DFT results

Q: What does a collision-limit estimate on ωB97M(2)//PBE0-D3(BJ) give for the gas-phase reaction SbCl2(NMe2) → SbCl2 + NMe2 (remark: not checked against measurements)?
A: The log10 of an upper bound on the high-pressure rate constant in s⁻¹ (200 °C) is -7.8, the log10 of an upper bound on the high-pressure rate constant in s⁻¹ (300 °C) is -3.1 and the log10 of an upper bound on the high-pressure rate constant in s⁻¹ (400 °C) is 0.1.

Task: estimate the rev-vdW-DF2 result for C in place of one Si atom 4.4 Å below the Si-terminated C54-TiSi2(111) surface (axes a < b < c, C relaxes off the site) (remark: this method missed its lab check on pure metals; the clean surface is partly reconstructed).
Answer: substitution energy (C taken from gaseous CH4 minus 2 H2, Si returned to solid Si) 3.87 eV

Task: estimate the HSE06-D3(BJ)//r²SCAN+rVV10 with a ωB97M-V cluster correction result for the reaction O-AlMe2* + OH → O-AlMe(OH)* + Me (ligand's substitution by a radical; following O-H* + AlMe3 → O-AlMe2* + CH4; the grafted Al is bonded to one O and one OH of the surface) on low-cristobalite SiO2(101) carrying 4.9 single (Q³) SiOH groups per 100 Å² (periodic cell with a 1.63 nm² cross section) (remark: not checked against measurements).
Answer: transition-state energy (relative to the separated reactants) -1.98 eV, reverse barrier (from an intermediate) 0.45 eV and overall barrier (largest rise from any state to a later one, desorption included) 0.22 eV

Task: estimate the PBEsol on r²SCAN geometries result for an Fe atom inserted into amorphous SiO2 (average of the lowest-energy sites of the cells) (remark: not checked against measurements; a learned potential made the glass).
Answer: transition level above valence band (+2/+1) 2.15 eV, transition level above valence band (+1/0) 3.13 eV and transition level above valence band (0/-1) 4.56 eV